DFT results

[derived from G0W0 from HSE06] Cd2Na6O8 (R3m): Eg(G0W0) − Eg(HSE06) = 1.71 eV
[derived from G0W0 from HSE06] O6TeW (Imma): Eg(G0W0) − Eg(HSE06) = 0.75 eV
[derived from G0W0 from HSE06] lithium barium oxide (Li2Ba2O3) (I4/mmm): Eg(G0W0) − Eg(HSE06) = 1.01 eV
[derived from G0W0 from HSE06] B2S3 (C2), start: HSE06: Eg(G0W0) − Eg(HSE06) = 1.61 eV
[derived from G0W0 from HSE06] YIrW3O12 (R-3), start: HSE06: Eg(G0W0) − Eg(HSE06) = 1.04 eV
[derived from G0W0 from HSE06] BrF2Na (R-3m): Eg(G0W0) − Eg(HSE06) = 2.96 eV